Computed values

Calculations on trigonal PaPdSi (P3m1) with r²SCAN yield an energy width ΔE of the hyperbolic window of 0.00 eV and a mean imaginary dielectric constant ε₂ due to interband transitions at wavelengths of 800 to 2500 nm of 31.
With r²SCAN+U shifted to the HSE06 gap, we obtain for monoclinic NiWO$_{4}$ (C2/m) a n$_{∞}$ of 2.09, an electronic contribution to the dielectric constant of 4.37, an index of refraction at 589 nm of 2.15, a long-wavelength birefringence of 0.059, a double refraction for 589 nm light of 0.064 and a V-number of 27.
Calculations on hexagonal La$_{3}$MgAlSe$_{7}$ (P6$_{3}$) with r²SCAN+rVV10 yield a formation energy relative to the convex hull of 0.0 meV/atom, a crystal binding energy relative to isolated atoms of 5.06 eV per atom and a crystal density of 5.47 g/cm³.
Calculations on tetragonal La$_{2}$IrPt$_{3}$Si$_{4}$ (P-4m2) with r²SCAN yield a C$_{11}$ of 243 GPa, a C$_{12}$ of 80.8 GPa, a C$_{13}$ of 132 GPa, a C$_{33}$ of 229 GPa, a C$_{44}$ of 92.0 GPa and a C$_{66}$ of 21.8 GPa.
Calculations on rhombohedral La$_{6}$ScTe$_{8}$ (R-3) with r²SCAN+rVV10 yield a net magnetization of 0.00 μB per atom.
With HSE, we obtain for monoclinic Cs$_{2}$AuZnO (P2$_{1}$/m) a calculated electronic band gap of 0.00 eV.
Calculations on hexagonal Hf$_{3}$V$_{2}$Ga$_{3}$ (P6$_{3}$/mcm) with r²SCAN yield a formation energy of -0.49 eV per atom.
With r²SCAN+U shifted to the HSE06 gap, we obtain for monoclinic BaFeF$_{5}$ (P2$_{1}$/c) a threshold energy for direct absorption of 1 per micrometer of 5.20 eV, a calculated E$_{onset}$ − E$_{g}$ of 0.08 eV, a threshold energy for direct absorption of 10 per micrometer of 6.14 eV, a direct optical absorption coefficient α at λ = 589 nm of 0.00 per μm and a limiting efficiency of a 0.5-micrometre-thick solar cell based on the direct absorption spectrum of 0.0 %.